First-principles data

| crystal | symmetry | theory | remark | formation energy from the elements [eV/atom] |
|---|---|---|---|---|
| orthorhombic Al1 Nb1 Ti1 | Imma, No. 74 | r2SCAN+rVV10 | doubtful: it includes the strain energy of another functional's geometry | -0.18 |
| tetragonal ordered CdSn$_{0.5}$Ge$_{0.5}$P$_{2}$ | I-4, No. 82 | DFT-LDA | - | -0.08 |
| NaSbO2 | C2/c | r²SCAN | - | -1.61 |
| Cd7Se5Te2 | R-3m | r²SCAN | - | -0.57 |
| Ag4OSe | P4mm | HSE | - | -0.04 |
| rhombohedral Cd1 In1 Sb1 Se1 | R3m, No. 160 | HSE | doubtful: it includes the strain energy of another functional's geometry | -0.46 |
| tetragonal Hf2 In5 Li4 Zn1 | I4/mmm, No. 139 | r²SCAN | - | -0.27 |
| beta-Li$_{3}$Sb | - | PET-MAD-S 1.6 (machine-learned potential) | - | -0.73 |
| Pd5SnSe2 | I4/mmm | rVV10 | - | -0.35 |
| CdPt5Sb | P4/mmm | DFT-LDA | - | -0.17 |
| Heusler TaRu2Al | Fm-3m | r²SCAN | - | -0.83 |
| orthorhombic Al3 B1 In1 Sb5 | Imm2, No. 44 | r²SCAN | - | -0.02 |
| tetragonal Ni1 Pd1 Sn4 | P4/mmm, No. 123 | PET-OMat-S (machine-learned potential) | - | -0.26 |
| triclinic Ag4 La1 Te8 Y3 | P1, No. 1 | GGA-PBEsol | - | -0.91 |
| triclinic ordered CuIn$_{0.5}$Al$_{0.5}$Se$_{1.5}$S$_{0.5}$ | P1, No. 1 | SevenNet-0 (machine-learned potential) | - | -0.56 |
| monoclinic K2 S4 Zn1 Zr1 | P2/m, No. 10 | HSE | - | -1.38 |